Simulation summary

With harmonic transition-state theory on r²SCAN+rVV10//rev-vdW-DF2, we obtain for PFO* → PO* + F* on Ir(111) (remark: the same calculation in rev-vdW-DF2 missed its lab check on barriers) a log10 of the forward rate constant in s⁻¹ (200 °C) of 1.8, a log10 of the forward rate constant in s⁻¹ (300 °C) of 3.9, a log10 of the forward rate constant in s⁻¹ (400 °C) of 5.3 and a log10 of the backward rate constant in s⁻¹ (300 °C, per site at unit coverages) of 8.8.
Calculations on the reaction RuCl(CO)2* → Ru(CO)2* + Cl* on Ru(0001) with harmonic transition-state theory on rev-vdW-DF2 (remark: this method missed its lab check on barriers) yield a log10 of the forward rate constant in s⁻¹ (200 °C) of 11.8, a log10 of the forward rate constant in s⁻¹ (300 °C) of 11.9, a log10 of the forward rate constant in s⁻¹ (400 °C) of 12.0 and a log10 of the backward rate constant in s⁻¹ (300 °C, per site at unit coverages) of 8.3.
Calculations on *Ti(NH)I4 → *Ti(NH)I3 + *I on the N/Ti-terminated TiN(100) facet with harmonic transition-state theory on rev-vdW-DF2 (remark: this method missed its lab check on barriers; the barrier may be too low, as DFT didn't follow the whole path) yield a log10 of the forward rate constant in s⁻¹ (200 °C) of 9.7, a log10 of the forward rate constant in s⁻¹ (300 °C) of 10.2, a log10 of the forward rate constant in s⁻¹ (400 °C) of 10.5 and a log10 of the backward rate constant in s⁻¹ (300 °C, per site at unit coverages) of 0.5.
With harmonic transition-state theory on RPBE//rev-vdW-DF2, we obtain for nickel–ligand bond scission Ni(CH3CH(CH3)NCHCHNC(CH3)CH3)* → Ni* + CH3CH(CH3)NCHCHNC(CH3)CH3* on Al/Ni-terminated NiAl(110) (remark: an earlier saddle may be higher; the saddle is mainly another motion than the bond's breaking) a log10 of the forward rate constant in s⁻¹ (200 °C) of 0.4, a log10 of the forward rate constant in s⁻¹ (300 °C) of 2.4, a log10 of the forward rate constant in s⁻¹ (400 °C) of 3.7 and a log10 of the backward rate constant in s⁻¹ (300 °C, per site at unit coverages) of 8.9.
With harmonic transition-state theory on RPBE//rev-vdW-DF2, we obtain for Al(CH3)2F* → Al(CH3)2* + F* on Rh(211) (remark: the barrier may be far too high, as the path may not begin at the reactant's lowest pose) a log10 of the forward rate constant in s⁻¹ (200 °C) of 0.7, a log10 of the forward rate constant in s⁻¹ (300 °C) of 2.9, a log10 of the forward rate constant in s⁻¹ (400 °C) of 4.5, a log10 of the backward rate constant in s⁻¹ (300 °C, per site at unit coverages) of 11.7 and a log10 of the reaction probability per collision from the gas (300 °C) of -3.5.
Calculations on the reaction Mo(NH)I* → Mo(NH)* + I* on Mo/N-terminated β-Mo2N(001) with harmonic transition-state theory on optB88-vdW//rev-vdW-DF2 (remark: the same calculation in rev-vdW-DF2 missed its lab check on barriers; the program warned about an electronic state) yield a log10 of the forward rate constant in s⁻¹ (200 °C) of 8.3, a log10 of the forward rate constant in s⁻¹ (300 °C) of 9.0, a log10 of the forward rate constant in s⁻¹ (400 °C) of 9.6 and a log10 of the backward rate constant in s⁻¹ (300 °C, per site at unit coverages) of 11.2.
With harmonic transition-state theory on rev-vdW-DF2, we obtain for the reaction Al(C2H5)2* + CoCl2* → Al(C2H5)2Cl* + CoCl* on the Al/Co-terminated CoAl(110) surface (remark: this method missed its lab check on barriers; the saddle has no imaginary mode on a rigid slab; close to its periodic image, so may depend on the cell's size; the saddle is only one stage's, and another may be higher; the barrier may be too low, as DFT didn't follow the whole path; DFT didn't follow the whole path) a log10 of the forward rate constant in s⁻¹ (200 °C, per site at unit coverages) of 7.6, a log10 of the forward rate constant in s⁻¹ (300 °C, per site at unit coverages) of 8.5 and a log10 of the forward rate constant in s⁻¹ (400 °C, per site at unit coverages) of 9.2.
Calculations on SiHOH(a) → SiOH(a) + H(a) on the Si-terminated (110) face of Mo5Si3 with harmonic transition-state theory on rev-vdW-DF2 (remark: this method missed its lab check on barriers; the barrier may be too low, as DFT didn't follow the whole path) yield a log10 of the forward rate constant in s⁻¹ (200 °C) of 7.7, a log10 of the forward rate constant in s⁻¹ (300 °C) of 8.6, a log10 of the forward rate constant in s⁻¹ (400 °C) of 9.2 and a log10 of the backward rate constant in s⁻¹ (300 °C, per site at unit coverages) of 6.0.
Calculations on transfer of one H atom from adsorbed cyclo[CH2CH2CH2CHCH] to the surface, giving cyclo[CH2CH2CHCHCH]*, on the silicon-terminated (10-12) facet of NbSi2 with harmonic transition-state theory on optB88-vdW//rev-vdW-DF2 (remark: the same calculation in rev-vdW-DF2 missed its lab check on barriers; the barrier may be too low, as DFT didn't follow the whole path) yield a log10 of the forward rate constant in s⁻¹ (200 °C) of 5.2, a log10 of the forward rate constant in s⁻¹ (300 °C) of 6.6, a log10 of the forward rate constant in s⁻¹ (400 °C) of 7.5, a log10 of the backward rate constant in s⁻¹ (300 °C, per site at unit coverages) of 5.9 and a log10 of the reaction probability per collision from the gas (300 °C) of -2.2.
With harmonic transition-state theory on RPBE//rev-vdW-DF2, we obtain for the reaction Al(N(CH3)2)(C2H5)* → Al(C2H5)* + N(CH3)2* on Al/Sc-terminated Al3Sc(111) (remark: the saddle has no imaginary mode on a rigid slab) a log10 of the forward rate constant in s⁻¹ (200 °C) of 7.7, a log10 of the forward rate constant in s⁻¹ (300 °C) of 8.8, a log10 of the forward rate constant in s⁻¹ (400 °C) of 9.5 and a log10 of the backward rate constant in s⁻¹ (300 °C, per site at unit coverages) of 11.0.
Calculations on the dissociation of adsorbed SiBr3CH3 into adsorbed SiBr2CH3 and adsorbed Br on the Si-terminated (021) surface of C49-TiSi2 (indexed with a < c < b) with harmonic transition-state theory on optB88-vdW//rev-vdW-DF2 (remark: the same calculation in rev-vdW-DF2 missed its lab check on barriers) yield a log10 of the forward rate constant in s⁻¹ (200 °C) of 7.1, a log10 of the forward rate constant in s⁻¹ (300 °C) of 8.1, a log10 of the forward rate constant in s⁻¹ (400 °C) of 8.7, a log10 of the backward rate constant in s⁻¹ (300 °C, per site at unit coverages) of -2.3 and a log10 of the reaction probability per collision from the gas (300 °C) of -4.3.
Calculations on *CH2 → *CH + *H on the Co/Si-terminated CoSi(100) facet with harmonic transition-state theory on r²SCAN+rVV10//rev-vdW-DF2 (remark: the same calculation in rev-vdW-DF2 missed its lab check on barriers; the slab's lower magnetic state isn't used) yield a log10 of the forward rate constant in s⁻¹ (200 °C) of 7.8, a log10 of the forward rate constant in s⁻¹ (300 °C) of 8.7, a log10 of the forward rate constant in s⁻¹ (400 °C) of 9.4 and a log10 of the backward rate constant in s⁻¹ (300 °C, per site at unit coverages) of 8.7.
With harmonic transition-state theory on optB88-vdW//rev-vdW-DF2, we obtain for the surface reaction CHCHCCCHCH(a) → CHCHCCCH(a) + CH(a) over Si-terminated IrSi(011) (axes b < a < c) (remark: the same calculation in rev-vdW-DF2 missed its lab check on barriers) a log10 of the forward rate constant in s⁻¹ (200 °C) of -7.8, a log10 of the forward rate constant in s⁻¹ (300 °C) of -4.1, a log10 of the forward rate constant in s⁻¹ (400 °C) of -1.6 and a log10 of the backward rate constant in s⁻¹ (300 °C, per site at unit coverages) of 6.3.
Calculations on the fragmentation of adsorbed CHCHCHCHCH into CHCHCH and C2H2 adspecies on Si-terminated CoSi2(111) with harmonic transition-state theory on RPBE//rev-vdW-DF2 yield a log10 of the forward rate constant in s⁻¹ (200 °C) of 3.8, a log10 of the forward rate constant in s⁻¹ (300 °C) of 5.4, a log10 of the forward rate constant in s⁻¹ (400 °C) of 6.5 and a log10 of the backward rate constant in s⁻¹ (300 °C, per site at unit coverages) of 3.4.
Calculations on the reaction SiH* → H* + Si* on Ni/Si-terminated NiSi(010) (axes b < a < c) with harmonic transition-state theory on rev-vdW-DF2 (remark: this method missed its lab check on barriers) yield a log10 of the forward rate constant in s⁻¹ (200 °C) of 11.6, a log10 of the forward rate constant in s⁻¹ (300 °C) of 11.8, a log10 of the forward rate constant in s⁻¹ (400 °C) of 12.0 and a log10 of the backward rate constant in s⁻¹ (300 °C, per site at unit coverages) of 11.0.
Calculations on SiHI2(a) → SiI2(a) + H(a) on the Si-terminated (10-12) face of TaSi2 with harmonic transition-state theory on optB88-vdW//rev-vdW-DF2 (remark: the same calculation in rev-vdW-DF2 missed its lab check on barriers) yield a log10 of the forward rate constant in s⁻¹ (200 °C) of 10.8, a log10 of the forward rate constant in s⁻¹ (300 °C) of 11.2, a log10 of the forward rate constant in s⁻¹ (400 °C) of 11.5 and a log10 of the backward rate constant in s⁻¹ (300 °C, per site at unit coverages) of 10.6.